{"formula": "orthorhombic Y6Ag5Al", "sg": "Cmmm", "xc": "r2SCAN meta-GGA", "field gradient Vzz (Al) [×10²¹ V/m²]": -0.46, "field gradient's asymmetry (Al)": 0.87, "quadrupole coupling size (Al) [MHz]": 1.63, "highest NQR line (Al) [MHz]": 0.442}